Calculated properties

PBEsol+U gives V substituting for Ti in BaTiO3 (Amm2) (1 in 6) a total spin magnetic moment of the cell of 1 Bohr magnetons and a largest atomic spin magnetic moment of 0.941 Bohr magnetons.
LDA predicts that Sb substituting for W in WMoS3Te (P3m1) (1 in 4) (remark: doubtful) has a total spin magnetic moment of the cell of 0.212 Bohr magnetons and a largest atomic spin magnetic moment of 0.037 Bohr magnetons.